PBEsol ΔSCF on r2SCAN+rVV10 geometries run on hydroxylated anatase TiO2(001), with 4.7 terminal OH per nm², N atom (bonded to H, N and C) of intact adsorbed benzotriazole, coverage 0.78 per nm² (remark: not checked against measurements; the real surface's full reconstruction is left out) finished: core-level N 1s binding-energy shift (relative to N bonded to H, C and N in gaseous benzotriazole) = -0.23 eV
HSE06 ΔSCF run on (001)Si/Si3N4 structure, N atom (bonded to 3 Si at 1.77 to 1.81 Å; 1.5 Å from the defect's centre; 1.9 Å into the Si from the interface) at a Si vacancy (charge 0; 2.5 Å into the Si from the interface) in a stack (remark: atoms' shifts narrowly missed their lab check; one small model of the interface; atoms move off their sites; includes this model's interface dipole) finished: N 1s XPS peak shift toward higher binding energy from the average position inside the amorphous Si3N4 before the defect is introduced = -0.21 eV
HSE06 ΔSCF on r2SCAN+rVV10 geometries run on Si(100)-(2×1) with one OH and one H coadsorbed on each dimer in a non-alternating arrangement along the row, N atom (in C3HCoNO4; bonded to H, O and Co, and to Si of the surface) of reacted Co(CO)3(NO) (turned into C3HCoNO4 (with H from the slab, on Si)), θ = 0.85 nm⁻² (remark: not checked against measurements; the surface is metastable, as it has a lower form; other products may be lower; less sure, as electrons probably drifted into a level that the hole pulls down) finished: N 1s BE shift (ref. N bound to O and Co in Co(CO)3(NO) gas) = -3.98 eV
PBEsol ΔSCF on HSE06 geometries run on SiO2 on the polar faces of GaN, N atom (bonded to 3 Ga at 1.87 to 1.94 Å and 1 Ge at 2.03 Å; bonded to the added Ge; 1.6 Å into the GaN from the interface at the Ga face (0001) of GaN) at a Ga dangling bond (backed by three N) with Ge in place of the Ga (charge 0; 0.4 Å into the GaN from the interface at the Ga face (0001) of GaN) in a stack (remark: atoms' shifts narrowly missed their lab check; one small model of the interface) finished: N 1s binding energy minus its average over interior sites of the GaN without the defect = -0.55 eV, initial-state contribution to the N 1s core-level shift relative to the mean line position inside defect-free GaN = -0.58 eV, final-state shift ΔE_fin(N 1s) relative to the defect-free GaN interior mean = 0.03 eV
PBEsol ΔSCF on HSE06 geometries run on Al0.25Ga0.75N/Si3N4 heterostructure formed on the polar surfaces of Al0.25Ga0.75N, N atom (bonded to 1 H at 1.01 Å, 1 Al at 1.91 Å and 2 Ga at 1.96 to 1.97 Å; bonded to the added H; 6.1 Å into the Al0.25Ga0.75N from the interface at the N face (000-1) of Al0.25Ga0.75N) at interstitial H (charge +1; 5.1 Å into the Al0.25Ga0.75N from the interface at the N face (000-1) of Al0.25Ga0.75N) in a stack (remark: atoms' shifts narrowly missed their lab check; one small model of the interface) finished: N 1s binding energy minus its average over interior sites of the Al0.25Ga0.75N without the defect = 1.10 eV, initial-state contribution to the N 1s core-level shift relative to the mean line position inside defect-free Al0.25Ga0.75N = 0.71 eV, final-state shift ΔE_fin(N 1s) relative to the defect-free Al0.25Ga0.75N interior mean = 0.39 eV
HSE06 ΔSCF on r2SCAN+rVV10 geometries run on hydroxylated monoclinic ZrO2(-111), with 4.5 bridging OH per nm², N atom (bonded to 2 C and Hf, and to Zr of the surface; one of 2 alike) of intact adsorbed HfCp(NMe2)3, coverage 0.75 per nm² (remark: not checked against measurements; partly dissociated, with a bond stretched by over 18%; at best metastable, as a reacted form is lower; a bond of the surface opens) finished: core-level shift of N 1s, referenced to N bonded to 2 C and Hf in isolated HfCp(NMe2)3, mean of 3 such atoms = -0.28 eV
RPBE ΔSCF on r2SCAN+rVV10 geometries run on Ir(111)-(2×2) with 0.25 ML of O in fcc sites, N atom (bonded to 2 C and Al; one of 3 alike) of intact adsorbed Al(NMe2)3, θ = 0.98 nm⁻² (remark: not checked against measurements) finished: core-level N 1s binding-energy shift (relative to N bonded to 2 C and Al in gaseous Al(NMe2)3, after adding the adsorbate-free surface's work function) = -0.16 eV
HSE06 ΔSCF on r2SCAN geometries run on α-GaN, defect pair of a B atom occupying a Ga lattice site and an As atom occupying a N lattice site, charge +2, atom: N with 1 B at 1.55 Å, 1 As at 2.10 Å and 2 Ga at 2.11 to 2.12 Å, 1.6 Å from the defect (remark: such values missed their lab check) finished: binding-energy shift of the N 1s photoemission peak from its position in the defect-free material = 1.86 eV
HSE06 ΔSCF on r2SCAN geometries run on wurtzite AlN (space group P63mc), Be on Al's site next to Zr on Al's site, charge 0, atom: N with 1 Be at 1.84 Å, 2 Al at 1.87 Å and 1 Zr at 2.01 Å, 1.8 Å from the defect (remark: such values missed their lab check) finished: binding-energy shift of the N 1s photoemission peak from its position in the defect-free material = -0.39 eV
PBEsol ΔSCF on HSE06 geometries run on nitrided SiO2 on the (0001) and (000-1) faces of 4H-SiC, N atom (bonded to 1 H at 1.03 Å and 3 Si at 1.91 to 1.95 Å; bonded to the added H; 0.8 Å into the 4H-SiC from the interface at the C face (000-1) of 4H-SiC) at interstitial H (charge +1; 0.2 Å into the amorphous SiO2 from the interface at the C face (000-1) of 4H-SiC) in a stack (remark: atoms' shifts narrowly missed their lab check; one small model of the interface) finished: N 1s core-level shift relative to the same atom in the defect-free structure = 2.52 eV, N 1s core-level shift in the initial-state approximation, with respect to the same atom in the absence of the defect = 2.36 eV, final-state relaxation contribution to the N 1s BE shift vs. the same atom with no defect = 0.16 eV
r2SCAN ΔSCF run on h-BN, defect pair of a B-on-N antisite defect and an Al atom occupying a B lattice site, at the measured lattice, charge -2, atom: N with 2 B at 1.41 Å and 1 Al at 1.77 Å, 1.8 Å from the defect (remark: such values missed their lab check) finished: binding-energy shift of the N 1s photoemission peak from its position in the defect-free material = -2.79 eV, initial-state contribution to the N 1s core-level shift relative to the perfect crystal = -2.69 eV, ΔEB(N 1s) due to final-state effects (vs. the pristine host) = -0.10 eV
PBEsol ΔSCF on r2SCAN+rVV10 geometries run on a-Si3N4 with 4.3 NH2/nm² and 4.3 NH/nm², N atom (in a molecule with no bond to the surface; bonded to 2 C and Si; accepting an H bond from N) of intact adsorbed SiMe3(NMe2), θ = 0.86 nm⁻² (remark: not checked against measurements; one small patch, and a learned potential made the glass; the surface is metastable, as it has a lower form) finished: shift in nitrogen 1s binding energy from its value for N bonded to 2 C and one Si in N,N-dimethyltrimethylsilylamine vapour = -0.59 eV
PBEsol ΔSCF on r2SCAN+rVV10 geometries run on dried amorphous SiO2 surface with strained, exposed Si and a free OH density of 1.4 nm⁻², N atom (bonded to 2 C and Sn, and to Si of the surface; one of 2 alike) of intact adsorbed Sn(NMe2)4, θ = 0.69 nm⁻² (remark: not checked against measurements; one small patch, and a learned potential made the glass; the surface is metastable, as it has a lower form) finished: N 1s core-electron binding energy shift (ΔCEBE) relative to N attached to 2 C and one Sn in gaseous Sn(N(CH3)2)4 = 1.63 eV
HSE06 ΔSCF run on Al2O3-on-Al0.25Ga0.75N heterostructure with (0001) substrate orientation, N atom (bonded to 2 Al at 1.89 to 2.15 Å and 2 Ga at 1.94 to 1.96 Å; 3.2 Å from the defect's centre; 0.8 Å into the Al0.25Ga0.75N from the interface at the N face (000-1) of Al0.25Ga0.75N) at an N dangling bond (backed by three Al) (charge 0; spin moment 1 μB; 1.3 Å into the Al0.25Ga0.75N from the interface at the N face (000-1) of Al0.25Ga0.75N) in a stack (remark: atoms' shifts narrowly missed their lab check; one small model of the interface; the glass has partly ordered; the mean of any spin-split line) finished: N 1s binding energy minus its average over interior sites of the Al0.25Ga0.75N without the defect = -0.38 eV
r2SCAN ΔSCF on HSE06 geometries run on Al0.25Ga0.75N grown pseudomorphically on GaN(0001), N atom (bonded to 1 Al at 1.91 Å and 3 Ga at 1.94 to 1.96 Å; 3.2 Å from the defect's centre; 4.1 Å into the Al0.25Ga0.75N from the interface at the N face (000-1) of GaN) at an N vacancy (charge +1; 4.1 Å into the Al0.25Ga0.75N from the interface at the N face (000-1) of GaN) in a stack (remark: atoms' shifts narrowly missed their lab check; one small model of the interface; the alloy is an ordered stand-in; includes this model's interface dipole) finished: N 1s binding energy minus its average over interior sites of the GaN without the defect = 0.32 eV
r2SCAN ΔSCF on r2SCAN+rVV10 geometries run on W(110), with half a layer of O in threefold hollows (2×1), N atom (in C6H18N3Ti; bonded to 2 C and Ti; one of 2 alike) of the adsorbed product of the step Ti(NMe2)4 → Ti(NMe2)3* + NMe2*, coverage 0.88 per nm² (remark: not checked against measurements; the product may have lower forms) finished: N 1s binding energy shift with respect to N bound to 2 C and one Ti in gas-phase TDMAT (work function of the adsorbate-free surface added) = 0.07 eV, initial-state part of the N 1s shift (relative to N bonded to 2 C and Ti in gaseous Ti(NMe2)4, after adding the adsorbate-free surface's work function) = 1.73 eV, final-state (screening) part of the N 1s shift (relative to N bonded to 2 C and Ti in gaseous Ti(NMe2)4, after adding the adsorbate-free surface's work function) = -1.66 eV
PBEsol ΔSCF on r2SCAN+rVV10 geometries run on hydroxylated wz-ZnO(0001) (5.6 μ-OH nm⁻²), N atom (bonded to 2 H and N, and to Zn of the surface; donating an H bond to O; one of 2 alike) of intact adsorbed N2H4, θ = 0.92 nm⁻² (remark: not checked against measurements; the slab has an unscreened polarization field; a bond of the surface opens) finished: N 1s binding energy minus that of N bonded to 2 H and N in gaseous N2H4 = -1.82 eV
r2SCAN ΔSCF run on amorphous HfO2 and amorphous SiO2 between TiN(001) electrodes with 1.7 more O per nm², N atom (bonded to 4 Ti at 2.04 to 2.20 Å and 1 Hf at 2.30 Å; 2.1 Å from the defect's centre; in the electrode's outer plane against the amorphous HfO2) at a Ti vacancy (in the electrode's outer plane against the amorphous HfO2) in a stack (remark: atoms' shifts narrowly missed their lab check; one small model of the interface; the stack has a lower, rebuilt form) finished: N 1s core-level shift relative to the same atom in the defect-free structure = -0.59 eV
PBEsol ΔSCF on HSE06 geometries run on Al2SiO5-on-GaN heterostructure with (0001) substrate orientation, N atom (bonded to 3 Ga at 1.94 to 1.95 Å and 1 Ge at 2.02 Å; bonded to the added Ge; 1.6 Å into the GaN from the interface at the Ga face (0001) of GaN) at a Ga dangling bond (backed by three N) with Ge in place of the Ga (charge 0; 0.6 Å into the GaN from the interface at the Ga face (0001) of GaN) in a stack (remark: atoms' shifts narrowly missed their lab check; one small model of the interface) finished: N 1s core-level shift relative to the same atom in the defect-free structure = -0.05 eV, N 1s core-level shift in the initial-state approximation, with respect to the same atom in the absence of the defect = 0.10 eV, final-state relaxation contribution to the N 1s BE shift vs. the same atom with no defect = -0.15 eV
PBEsol ΔSCF on r2SCAN+rVV10 geometries run on bare Mo(110), N atom (bonded to 2 C and Zr) of intact adsorbed Zr(NEtMe)4, coverage 0.65 per nm² (remark: not checked against measurements; the hole is probably overscreened in this small cell; a charge-transfer final state, so the main line may lie higher) finished: core-level N 1s binding-energy shift (relative to N bonded to 2 C and Zr in gaseous Zr(NEtMe)4, after adding the adsorbate-free surface's work function) = 0.09 eV
LAK ΔSCF on r2SCAN geometries run on monoclinic HfO2(001) film with TaN(001) top and bottom electrodes, N atom (bonded to 1 Hf at 2.15 Å and 4 Ta at 2.26 to 2.32 Å; 2.7 Å from the defect's centre; 1.0 Å outside the electrode's outer plane) at interstitial H (1.8 Å into the monoclinic HfO2(001) from the electrode's outer plane) in a stack (remark: atoms' shifts narrowly missed their lab check; one small model of the interface; the stack has a lower, rebuilt form) finished: N 1s core-level shift relative to the same atom in the defect-free structure = -0.77 eV
r2SCAN ΔSCF on r2SCAN+rVV10 geometries run on bare monoclinic-phase HfO2 (001) substrate, N atom (bonded to 3 H, and to Hf of the surface; donating an H bond to O) of intact adsorbed NH3, θ = 0.95 nm⁻² (remark: not checked against measurements; the surface is metastable, as it has a lower form) finished: shift in N 1s core ionisation energy relative to nitrogen attached to 3 H in NH3 gas = 0.50 eV, initial-state N 1s chemical shift referenced to N bonded to 3 H atoms in the free NH3 molecule = 2.50 eV, final-state term of ΔBE(N 1s) vs. gas-phase NH3 (reference N bonded to 3 H) = -2.00 eV
r2SCAN ΔSCF on HSE06 geometries run on GaN/Si3N4 heterostructure formed on the polar surfaces of GaN, N atom (bonded to 4 Ga at 1.88 to 2.03 Å; 2.9 Å from the defect's centre; 3.2 Å into the GaN from the interface at the N face (000-1) of GaN) at interstitial H (charge +1; 5.2 Å into the GaN from the interface at the N face (000-1) of GaN) in a stack (remark: atoms' shifts narrowly missed their lab check; one small model of the interface) finished: N 1s core-level shift relative to the same atom in the defect-free structure = 0.67 eV
PBEsol ΔSCF on r2SCAN+rVV10 geometries run on clean Pt(111) surface, N atom (in C6H14NSi; bonded to 2 C and Si) of reacted SiH3(NiPr2) (split into C6H14NSi (on Pt) and 3 × H (on Pt)), θ = 0.94 nm⁻² (remark: not checked against measurements; other products may be lower) finished: N 1s CLS (reference: N bonded to 2 C and Si in SiH3(NiPr2) gas, WF of the adsorbate-free surface added) = -0.03 eV